First-principles data

With r²SCAN+rVV10, we obtain for K3TaTe3S in R3m a hole mass (in the ab plane) of 0.54 m_e and a hole mass (along c) of 1.7 m_e.
Calculations on Ba2CuOsO6 in I4/mmm with r²SCAN+U yield a states at the Fermi level of 0.58 per eV per atom.
Calculations on rhombohedral Al3Rh4Y in R-3m with r2SCAN meta-GGA yield a plasma frequency of 3.92 eV, a rms Fermi velocity of 5.94 ×10⁵ m/s, a resistivity times mean free path of 21.3 ×10⁻¹⁶ Ω m², a lowest plasma frequency of 2.68 eV, a highest plasma frequency of 4.41 eV and a resistivity times mean free path along best axis of 16.9 ×10⁻¹⁶ Ω m².
Calculations on AlSbO4 in Cmmm with r2SCAN meta-GGA yield a gap slope with pressure of 43.9 meV/GPa, a computed gap slope with log volume of -9.68 eV, a computed least direct gap slope with log volume of -9.68 eV and a hydrostatic bulk modulus of 220 GPa.
Calculations on RbLaS2 in R-3m with r²SCAN+rVV10 yield a mean Bader basin volume (Rb) of 28.5 Å³, a mean Bader basin volume (La) of 21.6 Å³ and a mean Bader basin volume (S) of 35.6 Å³.
Calculations on orthorhombic Ba2N5NbW in Cmc21 with r2SCAN meta-GGA yield an electron mass (along a) of 0.45 m_e, an electron mass (along c) of 4.2 m_e and an electron mass (along b) of 10 m_e.
With r²SCAN+rVV10, we obtain for BiGeTe3 in P-31m an elastic constant (C11) of 60.9 GPa, an elastic constant (C12) of 20.3 GPa, an elastic constant (C13) of 12.4 GPa, an elastic constant (C33) of 25.6 GPa, an elastic constant (C44) of 10.1 GPa and an elastic constant (C15) of 6.1 GPa.
With r2SCAN meta-GGA, we obtain for beta-tantalum hemihydride in C222 an interband ε2 (0.5 eV) of 31, an interband ε2 (0.75 eV) of 19, an interband ε2 (1 eV) of 16, an interband ε2 (1.25 eV) of 18, an interband ε2 (1.5 eV) of 17 and an interband ε2 (2 eV) of 19.
With r2SCAN meta-GGA, we obtain for orthorhombic Fe5MoTi6 in Cmmm a computed band gap of 0.00 eV.
Calculations on tetragonal MgRh2W in P4/mmm with r2SCAN meta-GGA yield a colour CIELAB (L*) of 81, a colour CIELAB (a*) of 1, a colour CIELAB (b*) of 1 and a colour CIELAB (C*) of 2.
With r2SCAN meta-GGA, we obtain for NiPt in Pmmn a mean Bader charge (Ni) of 0.35 e and a mean Bader charge (Pt) of -0.35 e.
Calculations on monoclinic Br6Ce2Li in C2/m with r²SCAN+rVV10 yield an electron mass (along b) of 9.8 m_e.
With r²SCAN+rVV10, we obtain for tetragonal AlHgInSe4 in I-4 an electron density of states mass of 0.16 m_e, an effective density of conduction states at 300 K of 1.7e+18 per cm³, a distance to the next conduction band of 2.33 eV, a hole mass of 0.78 m_e, a hole density of states mass of 1.4 m_e and an effective density of valence states at 300 K of 4.1e+19 per cm³.
Calculations on monoclinic AgBr6KTl in C2 with r²SCAN+rVV10 yield a mean electron effective mass of 5.10 m_e.
Calculations on C18H16CdN14O2 in P-1 with r²SCAN+rVV10 yield a distance to the next valence band of 0.10 eV.
With HSE06 hybrid DFT, we obtain for monoclinic C12H2AgCl2N4 in P2/c a computed band gap of 0.00 eV.
With r²SCAN+rVV10, we obtain for monoclinic CuRbSe3Y in P21/m a mean Bader basin volume (Rb) of 27.5 Å³, a mean Bader basin volume (Y) of 14.9 Å³, a mean Bader basin volume (Cu) of 13.8 Å³ and a mean Bader basin volume (Se) of 35.9 Å³.
Calculations on orthorhombic magnesium metaborate (MgB2O4) in Pbcn with r2SCAN meta-GGA yield a hole mass (along b) of 2.2 m_e, a hole mass (along a) of 6.8 m_e and a hole mass (along c) of 7.8 m_e.
With r2SCAN meta-GGA, we obtain for tetragonal AsInPt6 in P4/mmm a shear modulus of 37.2 GPa, a Young's modulus of 106 GPa, a Poisson ratio of 0.42, a density of 17.8 g/cm³, a hydrostatic bulk modulus of 217 GPa and a universal anisotropy index of 1.1.
Calculations on monoclinic K3LaS6U2 in C2/m with r²SCAN+rVV10 yield a volume of 27.6 Å³/atom.
Calculations on tetragonal Co2FeTa in P4/mmm with r2SCAN meta-GGA yield an elastic constant (C11) of 295 GPa, an elastic constant (C12) of 210 GPa, an elastic constant (C13) of 187 GPa, an elastic constant (C33) of 369 GPa, an elastic constant (C44) of 131 GPa and an elastic constant (C66) of 113 GPa.
Calculations on tetragonal STe4Y5 in I4/mmm with r²SCAN+rVV10 yield a wavelength (dip in reflectance) of 420 nm and a reflectance (dip in reflectance) of 19 %.
With r2SCAN meta-GGA, we obtain for orthorhombic Mg2Pt2Sn in Immm a mean Bader basin volume (Mg) of 6.1 Å³, a mean Bader basin volume (Pt) of 29.4 Å³ and a mean Bader basin volume (Sn) of 22.5 Å³.
Calculations on SrUO4 in Pbcm with r2SCAN meta-GGA yield an energy above hull of 19 meV/atom, a cohesive energy of 6.54 eV/atom, a density of 7.22 g/cm³ and a formation energy with spin-orbit coupling of -3.469 eV/atom. Measurements on SrUO4 (Pbcm) find a formation enthalpy of -1990.8 kJ/mol (β (orthorhombic), 298.15 K, solution calorimetry).